Simulation summary

According to PBEsol, the band of the antisymmetric Mo-C stretch of CH2 bonded to three Mo (one mode per cell) at the reacting site after the step Me* → CH2* + H* (earlier: Me is adsorbed alone) on bare Mo(110) surface (1.1 nm² supercell) (remark: the product may have lower forms) has a bond length averaged over the stretching bonds of 2.180 Å.
At the r²SCAN on r²SCAN+rVV10 geometries level, a C atom (in C5H14NSi; bonded to 3 H and Si; one of 3 alike) of reacted SiMe3(NMe2) (split into C5H14NSi (on Ti) and H (on Ti)) on bare Ti(0001) (coverage 0.84 per nm²) (remark: other products may be lower; the hole is probably overscreened in this small cell; a charge-transfer final state, so the main line may lie higher) shows a Q_Bader of C (final state, incl. core-hole charge) of -1.39 e and a change in adsorbate Bader electron population from the ground state to the core-hole state (overestimates electron transfer) of 0.55.